{"compound": "KSr₅Mn₆O₁₈", "space_group": "P6₃/mcm", "method": "r2SCAN", "largest atomic moment [μB]": 2.32, "magnetisation [T]": 0.00, "size of the spin polarisation at Fermi level [%]": 0.00, "lead of parallel spins over the best other order [meV per magnetic atom]": -77}
{"compound": "CrAl2C2", "space_group": "C2", "method": "r2SCAN", "largest atomic moment [μB]": 2.00, "magnetisation [T]": 0.00, "size of the spin polarisation at Fermi level [%]": 0.00, "lead of parallel spins over the best other order [meV per magnetic atom]": -258}
{"compound": "LuNpS₂", "space_group": "R3̄m", "method": "r2SCAN", "largest atomic moment [μB]": 3.83, "magnetisation [T]": 0.63, "size of the spin polarisation at Fermi level [%]": 30, "lead of parallel spins over the best other order [meV per magnetic atom]": 13}
{"compound": "TiRe₂O₆", "space_group": "Pbcn", "method": "r2SCAN+U", "largest atomic moment [μB]": 0.46, "magnetisation [T]": 0.00, "lead of parallel spins over the best other order [meV per magnetic atom]": -52}
{"compound": "Cs2Ti9Pb5Bi6", "space_group": "R3m", "method": "r2SCAN+rVV10", "remark": "the magnetic order is undecided", "largest atomic moment [μB]": 0.73, "magnetisation [T]": 0.00, "size of the spin polarisation at Fermi level [%]": 6, "lead of parallel spins over the best other order [meV per magnetic atom]": -7}
{"compound": "Mg₂Fe₃RhO₈", "space_group": "R3̄m", "experiment": "MgRh0.5Fe1.5O4 (alloy, spinel, Fd-3m): saturation moment per atom 0.133 μB (polycrystal)", "method": "r2SCAN+U", "largest atomic moment [μB]": 4.02, "magnetisation [T]": 0.00, "lead of parallel spins over the best other order [meV per magnetic atom]": -3}
{"compound": "chromium ferrite", "space_group": "Imma", "experiment": "Fe2CrO4 (spinel, Fd-3m): saturation moment per atom 0.343 μB", "method": "r2SCAN+U", "largest atomic moment [μB]": 3.98, "magnetisation [T]": 0.31, "lead of parallel spins over the best other order [meV per magnetic atom]": -76.6}
{"compound": "Co₇Ni₂", "space_group": "P3̄1m", "method": "r2SCAN", "largest atomic moment [μB]": 2.04, "magnetisation [T]": 1.73, "size of the spin polarisation at Fermi level [%]": 71, "lead of parallel spins over the best other order [meV per magnetic atom]": 103}
{"compound": "VNi", "space_group": "I4₁/amd", "method": "r2SCAN", "largest atomic moment [μB]": 1.07, "magnetisation [T]": 0.76, "size of the spin polarisation at Fermi level [%]": 23, "lead of parallel spins over the best other order [meV per magnetic atom]": 31.3}
{"compound": "Co₃MnNbTe₄", "space_group": "Cm", "method": "r2SCAN", "largest atomic moment [μB]": 4.12, "magnetisation [T]": 0.00, "lead of parallel spins over the best other order [meV per magnetic atom]": -36.6}
{"compound": "Fe₄ZnC₂", "space_group": "Pnma", "method": "r2SCAN", "remark": "the magnetic order is undecided", "largest atomic moment [μB]": 2.23, "magnetisation [T]": 0.00, "size of the spin polarisation at Fermi level [%]": 0.00, "lead of parallel spins over the best other order [meV per magnetic atom]": -19}
{"compound": "Li₂FeAlO₄", "space_group": "Pc", "method": "r2SCAN+U", "largest atomic moment [μB]": 3.74, "lead of parallel spins over the best other order [meV per magnetic atom]": -145}